Q: What does HSE06 at r2SCAN's lattice give for Al on Hf's site in monoclinic HfO2 in P21/c (charge -1, C1 symmetry)?
A: The average Al–O bond length over 2 bonds to the defect Al is 1.890 Å.

Q: What does HSE06 at r2SCAN's lattice give for Cu_i–Al_Si in alpha-quartz silicon dioxide (q = 0, point group C1)?
A: The average Al–O bond length over 2 bonds to the defect Al is 1.700 Å.